formula	system	theory	remark	electron potential energy in vacuum outside the positive polar surface minus that outside the negative one [eV]
freestanding (101)-oriented Hf0.5Zr0.5O2 thin film 4 cation layers thick, cut from the ferroelectric orthorhombic Pca2_1 phase	polar c axis, layer-by-layer Hf/Zr ordering, OH⁻ and H⁺ adsorbed on the positive and negative faces respectively, each at 1 per 37 Å²	HSE06 on r²SCAN+rVV10 geometries	not checked against measurements; sensitive to the arrangement of H	-0.14